Calculated properties

Si(OEt)4 adsorbed on amorphous InGaZnO4 with 6.9 OH per nm², coverage 0.86 per nm², intact by r²SCAN+rVV10 (remark: partly dissociated, with a bond stretched by over 18%; one small patch, and a learned potential made the glass; the surface is metastable, as it has a lower form; a bond of the surface opens) => shortest bond from adsorbate O to surface Ga 1.87 Å, shortest bond from adsorbate Si to surface O 1.69 Å, shortest hydrogen bond (O-H···O, from the surface's H to the acceptor) 1.68 Å, largest change in Si-O bond length on adsorption 0.300 Å, largest change in C-O bond length on adsorption 0.019 Å